Calculations on an adlayer of MoCp on Mo(321) (lateral cell area: 1.67 nm²) with optB88-vdW//rev-vdW-DF2 (remark: not checked against measurements; a forced packing, past saturation) yield an adsorbate formation energy averaged over the layer, 4.8 nm⁻², with chemical potentials set by Mo(s), CH4(g) and H2(g) of 4.91 eV.
Calculations on an adlayer of Cp on Si-terminated TiSi(210) (axes b < c < a) (lateral cell area: 0.97 nm²) with RPBE//rev-vdW-DF2 (remark: not checked against measurements) yield an adlayer formation energy per adsorbate at 1.0/nm², with gaseous CH4 and H2 as reference states of 6.11 eV.